{"formula": "the gas-phase dissociation SiMe2I → SiMe2 + I", "xc": "CCSD(T)//ωB97X-D3(BJ)", "remark": "not checked against measurements", "0 K bond dissociation energy [eV]": 2.24}
{"formula": "the gas-phase dissociation MgCl(NCO) → MgCl + NCO", "xc": "r²SCAN-D4//ωB97X-D3(BJ)", "remark": "not checked against measurements", "0 K bond dissociation energy [eV]": 4.55}
{"formula": "bond scission in a free CrO₂(OH) molecule to form CrO₂ and OH", "xc": "ωB97M-V//ωB97X-D3(BJ)", "remark": "not checked against measurements; unsure, as CCSD(T) disagrees; the double hybrid and the other functionals disagree", "0 K bond dissociation energy [eV]": 3.85}
{"formula": "the gas-phase dissociation InH(OH2) → In(OH2) + H", "xc": "B2GP-PLYP-D3(BJ)//ωB97X-D3(BJ)", "remark": "not checked against measurements", "0 K bond dissociation energy [eV]": 2.50}
{"formula": "the gas-phase dissociation AsHF → AsF + H", "xc": "CCSD(T)//ωB97X-D3(BJ)", "remark": "not checked against measurements", "0 K bond dissociation energy [eV]": 2.76}
{"formula": "gas-phase dissociation Si(allyl)Cl3 → Si(allyl)Cl2 + Cl", "xc": "CCSD(T)//ωB97X-D3(BJ)", "remark": "not checked against measurements", "0 K bond dissociation energy [eV]": 4.79}
{"formula": "the gas-phase dissociation IrH2 → IrH + H", "xc": "ωB97M-V//ωB97X-D3(BJ)", "remark": "not checked against measurements", "0 K bond dissociation energy [eV]": 3.02}
{"formula": "gas-phase dissociation Al(C5Me5)Me → AlMe + C5Me5", "xc": "ωB97M-V//ωB97X-D3(BJ)", "remark": "not checked against measurements", "0 K bond dissociation energy [eV]": 1.78}